DFT results

formula & space group & case & theory & remark & result \\
\hline
Ti$_{3}$Ni$_{4}$ & R-3 & - & DFT (PBEsol) & - & N(E) within ~0.4 eV of E$_{F}$ 0.895 states/eV per atom \\
TaSTe & F-43m & same cell size and shape as ReSTe & DFT (PBE) & doubtful & N(E) within ~0.4 eV of E$_{F}$ 0.640 states/eV per atom \\
HfWV$_{2}$O$_{8}$ & Cmmm & AFM, alternating (001) planes & DFT (PBE) & doubtful & N(E) within ~0.4 eV of E$_{F}$ 0.672 states/eV per atom \\
VW2MoS8 & P3m1 & - & DFT (PBE) & - & N(E) within ~0.4 eV of E$_{F}$ 0.151 states/eV per atom; spin polarisation of the electronic states near the Fermi level -21.77 %; maximum site-projected spin moment 0.866 μB \\